Computed values

(100) silicon with a 2×1 dimer reconstruction and every dimer atom singly F-terminated, etch step (*Si)2(*SiF)SiF + ClF(g) → (*Si)2SiF2 + *SiClF (ClF breaking the Si-Si dimer bond), 1.18 nm² cell
functional: r2SCAN+rVV10
remark: its k-points omit Γ, so the gap may be too wide
theoretical gap of the thin slab with its surface states (before the step): 1.43 eV
theoretical gap of the thin slab with its surface states (at the transition state): 1.21 eV

Si0.5Ge0.5(100)-(2×1), with one H on each dimer atom, etch step (*GeH)(*Si)2SiH + Cl2(g) → (*Si)2SiHCl + *GeHCl (Cl2 breaking the Si-Ge dimer bond), at the Si that starts bonded to H at 1.49, Si at 2.35, Si at 2.36 and Ge at 2.46 Å, whose 2.46 Å bond breaks, 1.22 nm² cell
functional: HSE06-D3(BJ)//r2SCAN+rVV10
remark: its k-points omit Γ, so the gap may be too wide; one random arrangement of the alloy; the molecule's second half may instead land elsewhere or escape
theoretical gap of the thin slab with its surface states (with the products adsorbed): 2.12 eV

β-Si3N4(0001) terminated with 6.0 NH2 and 6.0 NH groups per nm², reaction N-H* + BF3 → N-BF2* + HF (first ligand exchange), 1.50 nm² cell
functional: HSE06-D3(BJ)//r2SCAN+rVV10
theoretical gap of the thin slab with its surface states (before the step): 4.15 eV
highest occupied level of the slab (before the step, relative to vacuum): -4.86 eV
lowest unoccupied level of the slab (before the step, relative to vacuum): -0.71 eV
theoretical gap of the thin slab with its surface states (at the transition state): 4.60 eV
theoretical gap of the thin slab with its surface states (after the step, with any gaseous product gone): 4.50 eV
highest occupied level of the slab (after the step, with any gaseous product gone, relative to vacuum): -5.38 eV

a-Si2N2O (1.7 NH2 nm⁻², 3.4 OH nm⁻², 3.4 NH nm⁻²), etch step (*NH)2(*O)Si(OH) + HF(g) + H2O(g) → (*NH)2(*O)SiF + H2O(g) + H2O(g) (HF replacing OH, with H2O as the proton's relay), at the Si that starts bonded to O at 1.62, O at 1.66, N at 1.70 and N at 1.73 Å, whose 1.62 Å bond breaks, 1.18 nm² cell
functional: HSE06-D3(BJ)//r2SCAN+rVV10
remark: its edge-sharing tetrahedra may be unusually reactive; one patch of a glass that a learned potential made; one site of one small amorphous model; the surface is metastable, as it has a lower form
theoretical gap of the thin slab with its surface states (after the step, with any gaseous product gone): 5.19 eV
highest occupied level of the slab (after the step, with any gaseous product gone, relative to vacuum): -6.20 eV
lowest unoccupied level of the slab (after the step, with any gaseous product gone, relative to vacuum): -1.01 eV

α-cristobalite SiO2(101) with 4.9 single silanols per nm², reaction O-GeCl3* + NH3 → O-GeCl2(NH2)* + HCl (co-reactant's ligand exchange; following O-H* + GeCl4 → O-GeCl3* + HCl; the grafted Ge is bonded to one O of the surface), 1.63 nm² cell
functional: HSE06-D3(BJ)//r2SCAN+rVV10
theoretical gap of the thin slab with its surface states (before the step): 6.45 eV
highest occupied level of the slab (before the step, relative to vacuum): -9.11 eV
lowest unoccupied level of the slab (before the step, relative to vacuum): -2.66 eV
theoretical gap of the thin slab with its surface states (at the transition state): 5.22 eV
theoretical gap of the thin slab with its surface states (after the step, with any gaseous product gone): 6.72 eV
highest occupied level of the slab (after the step, with any gaseous product gone, relative to vacuum): -8.63 eV

clean InP(001)-2×4 with mixed dimers, reaction InCl(g) → InCl* (adsorption of a growth species), 2.77 nm² cell
functional: r2SCAN+rVV10
remark: its k-points omit Γ, so the gap may be too wide
theoretical gap of the thin slab with its surface states (before adsorption): 1.37 eV
theoretical gap of the thin slab with its surface states (with the molecule adsorbed): 1.22 eV

hydroxylated α-Al2O3(0001), with 15.3 bridging OH per nm², reaction O-H* + AlMe2Cl → O-AlMe2* + HCl (first ligand exchange), 1.37 nm² cell
functional: r2SCAN+rVV10
remark: the saddle may be that of another motion
theoretical gap of the thin slab with its surface states (at the transition state): 4.44 eV

Ge(111) with a monolayer of H (one on each outermost Ge atom), etch step (*Ge)2GeH2 + H(g) → (*Ge)GeH3 + *Ge• (H• breaking the Ge-Ge back bond; once the site has reacted with 1 H2), 1.25 nm² cell
functional: HSE06-D3(BJ)//r2SCAN+rVV10
remark: its k-points omit Γ, so the gap may be too wide
theoretical gap of the thin slab with its surface states (before the step): 1.88 eV
highest occupied level of the slab (before the step, relative to vacuum): -4.91 eV
lowest unoccupied level of the slab (before the step, relative to vacuum): -3.03 eV